When the (Zn_Al + Hf_Al) complex in wurtzite aluminium nitride (charge -1, spin 1/2, about Cs symmetry, nucleus: N with 4 Al at 1.87 to 1.90 Å, 3.66 Å from the atom with the most spin, mean of 2 alike) is calculated with r2SCAN on HSE06 geometries (remark: the sign means little, as η is near 1), the quadrupole coupling eQVzz/h of ¹⁴N is -0.12 MHz.
When the (Sn_Ga + Cd_Ga) complex in alpha-gallium mononitride (charge +1, spin 1/2, about Cs symmetry, nucleus: N with 3 Ga at 1.95 Å and 1 Cd at 2.25 Å, with the most spin) is calculated with r2SCAN on HSE06 geometries, the quadrupole coupling eQVzz/h of ¹⁴N is 2.08 MHz and the net spin on the atom (in its Voronoi cell) is 0.375 electrons.
We ran r2SCAN on HSE06 geometries on B on N's site in BN (F-43m) (charge +1, spin 1/2, about Cs symmetry, nucleus: N with 4 B at 1.54 to 1.59 Å, 2.39 Å from the atom with the most spin) (remark: the ground state is unsure) and found that its quadrupole coupling eQVzz/h of ¹⁴N is 0.74 MHz and its net spin on the atom (in its Voronoi cell) is 0.047 electrons.